First-principles data

compound & system & functional & remark & energy of the molecule beside the bond before it reacts (relative to the free gas and the empty glass) [eV] \\
\hline
amorphous CaMgSi$_{2}$O$_{6}$ network & reaction Ca-O + HF → Ca-F + H-O of one molecule with one Ca-O bond, single typical site, bond length 2.43 Å, first shell of target Ca: 7 O, of leaving O: 1 Si and 3 Ca, angles to the bond at O: 105°, 110°, 117° & r²SCAN+rVV10 & not checked against measurements; a learned potential made the glass; other bonds change too; the search is unsure in glasses with a metal & -0.74 \\